Simulation summary

According to rSCAN, a sheet of AgBiPCl (+2% biaxial strain in its plane) has an elastic strain energy of 3.701 meV/atom and an average in-plane stress (tensile positive) of 1.004 N/m.
According to DFT (PBEsol), Pb₂HfSnO₆ in P4/m (-2.25% biaxial strain in the (001) plane) has an elastic strain energy of 13.23 meV/atom and a direction-averaged in-plane stress σ_ip (positive for tension) of -6.931 GPa.
At the MACE-MPA-0 (machine-learned potential) level, Al2InGaO6 in P-3m1 (+1.6% biaxial strain in the (0001) plane, other dimensions held) shows an elastic strain energy of 7.306 meV/atom and a direction-averaged in-plane stress σ_ip (positive for tension) of 6.650 GPa.
At the GFN1-xTB (tight binding) level, wurtzite GaAs in P63mc (+3% biaxial strain in the (0001) plane) shows an elastic strain energy of 15.62 meV/atom and a direction-averaged in-plane stress σ_ip (positive for tension) of 3.287 GPa.